Calculated properties

Formula & Space group & Theory & Valence band effective density of states Nv at 300 K [per cm³] & Energy separation to the next valence band of the same spin [eV] & Magnitude of the VBM offset between spin channels [eV] \\
\hline
AgPtF6 & P-1 & r2SCAN meta-GGA & 1.4e+20 & 0.00 & 0.14 \\
Li4NiMn3(PO4)4 & Pm, no. 6 & r2SCAN+U & 3.6e+20 & 0.05 & 0.25 \\